1. 4H-silicon carbide in P63mc, no. 186, defect pair of scandium replacing silicon and a carbon self-interstitial (Sc_Si–C_i), 4H, Si(k) site, q = 0, S = 1/2, approx. Cs symmetry: DD-PBE0 on HSE06 geometries net spin on all the C atoms 0.70 electrons, net spin on all the Sc atoms 0.15 electrons, net spin on all the Si atoms 0.15 electrons